DFT results

Formula & Symmetry & Case & Method & Remark & Result \\
\hline
HfMn$_3$CuZn & R3m & - & DFT (LDA) & doubtful: it includes the strain energy of another functional's geometry & formation energy -0.04 eV per atom \\
TaCu$_5$Al$_4$ & P4/mmm & - & PET-OMat-S (machine-learned potential) & - & elastic constant C44 84.83 GPa; Poisson's ratio (Hill average) 0.358; longitudinal speed of sound in a polycrystal 5.041 km/s; transverse speed of sound in a polycrystal 2.371 km/s; elastic Debye temperature 333.8 K \\
MgS & P4$_2$/mnm & at 6 GPa & DFT-PBEsol & - & mean lattice thermal conductivity at 300 K 32.27 W/(m K); mean lattice thermal conductivity at 300 K with a single isotope of each element 34.35 W/(m K) \\
CrMnAl & I4mm & - & MACE-MPA-0 (machine-learned potential) & - & bulk modulus 150 GPa \\
Ta$_2$HfSnSe$_8$ & C2/m & - & r2SCAN+D3(BJ) & doubtful: the cell and its end members may not have kept one structure & energy of mixing from TaSnSe4 and TaHfSe4 in the P2/m structure 13.84 meV/atom \\
Mg2HfO4 & Pbam & - & DFT-PBEsol & - & density 6.115 g/cm³; mean distance to the nearest neighbour 2.036 Å; lattice constant a 5.156 Å; lattice constant b 9.923 Å; lattice constant c 3.090 Å; mean distance from the Hf site to its 6 nearest neighbours 2.081 Å \\
AgZnGe & F-43m & - & DFT-r2SCAN & - & density 7.247 g/cm³; mean distance to the nearest neighbour 2.635 Å; lattice constant a 6.086 Å; mean distance from the Ag site to its 8 nearest neighbours 2.635 Å \\
Ir2GaAl & P4/mmm & - & DFT-r2SCAN & - & resistivity at 300 K 8.3 μΩ cm \\
Y$_6$Zn$_4$GaSn & C2/m & - & DFT-HSE06 & - & formation energy -0.54 eV per atom \\
MgCuPd$_2$ & P4/mmm & - & PET-OMat-S (machine-learned potential) & - & formation energy -0.48 eV per atom \\
SnPtS$_2$Se$_2$ & P-3m1 & +2% biaxial strain in the (0001) plane & OFR2 & - & computed band gap 0.15 eV \\
V$_3$GaO$_8$ & Cm & -3.6% uniaxial strain along [010] & DFT-r2SCAN & - & largest spin moment on one atom 1.149 μB; energy relative to the unstrained cell 7.525 meV/atom; uniaxial stress, positive in tension -5.453 GPa \\